DFT results

According to RPBE, diffusive transport of germanium along the Σ5[001](310) symmetric tilt GB in molybdenum (bcc) (remark: the same calculation in r2SCAN missed its lab check) has an E$_{m}$(Ge_i) along [001], interstitial or interstitialcy of 1.13 eV and an E$_{m}$(Ge_i) along [1$\bar{3}$0], interstitial or interstitialcy of 1.13 eV.